- ThPtSi [I4_1md]: r²SCAN+rVV10 mean atomic volume 21.2 Å3/atom
- LaPt2B [P6_222], (10-11) surface: r2SCAN specific surface energy 1.41 J m⁻²